DFT results

β-ZnP2 (P2_1/c, #14), Cu incorporated on the Zn sublattice (site 1 of 2), on 1 of 8 sublattice sites
functional: rMS-RPBEl
remark: doubtful: it includes the strain energy of another functional's geometry
energy of substitution: 0.50 eV

Al5Ag3 (P4mm, #99), Cd incorporated on the Al sublattice (site 5 of 5), on 1 of 20 sublattice sites
functional: DFT (r2SCAN)
energy of substitution: 0.26 eV

ordered In3Se1.5S2.5 (R3m, #160), Al incorporated on the In sublattice (next to 4 S), on 1 of 12 sublattice sites
functional: DFT-PBEsol
energy of substitution: -0.79 eV

ZrSc3 (P-6m2, #187), Nb incorporated on the Zr sublattice, on 1 of 9 sublattice sites
functional: r²SCAN+SOC
remark: doubtful: it includes the strain energy of another functional's geometry
energy of substitution: 0.51 eV

ordered Hf2BiSb0.5P0.5 (P-3m1, #164), As incorporated on the Sb sublattice, on 1 of 4 sublattice sites
functional: DFT (r2SCAN)
remark: doubtful
energy of substitution: -1.65 eV

HfCuNS (R-3m, #166), O incorporated on the S sublattice, on 1 of 8 sublattice sites
functional: DFT (r2SCAN)
energy of substitution: -0.79 eV

GaS (R-3m), Co substituting for Ga, 1 in 14
functional: HSE06+D3(BJ)
energy of substitution: 0.91 eV

Heusler AlCo2Ta, Cr incorporated on the Al sublattice, on 1 of 8 sublattice sites
functional: MACE-MPA-0 (machine-learned potential)
energy of substitution: 2.04 eV

Ga3AlAs4 (P3m1), N substituting for As (site 6 of 8), 1 in 24
functional: DFT-PBEsol
energy of substitution: 0.52 eV

ordered Mg0.2Hg0.4Zn0.4Se (I-4m2, #119), Ca incorporated on the Mg sublattice, on 1 of 5 sublattice sites
functional: DFT (r2SCAN)
energy of substitution: -0.85 eV

Au5Pd5Sr2 (Pmmm, #47), Ca incorporated on the Sr sublattice (next to 6 Au and 12 Pd), on 1 of 4 sublattice sites
functional: SCAN+rVV10
remark: doubtful: it includes the strain energy of another functional's geometry
energy of substitution: 0.22 eV

ordered Sc2As0.5Sb0.5Bi (P2/m, #10), S incorporated on the Sb sublattice, on 1 of 4 sublattice sites
functional: SevenNet-0 (machine-learned potential)
energy of substitution: -2.27 eV

alpha-CaF2, Bi incorporated on the Ca sublattice, on 1 of 8 sublattice sites
functional: DFT (r2SCAN)
energy of substitution: 8.67 eV

CuAg2SbS4 (I-42m, #121), Se incorporated on the S sublattice, on 1 of 16 sublattice sites
functional: DFT-PBEsol
energy of substitution: 0.16 eV

AlSb (F-43m), Cu substituting for Al, 1 in 27
functional: r²SCAN+rVV10
energy of substitution: 1.80 eV

Ag2MnSnS4 (I-4), Al substituting for Sn, 1 in 4
functional: optPBE-vdW
remark: doubtful: it includes the strain energy of another functional's geometry
energy of substitution: -1.62 eV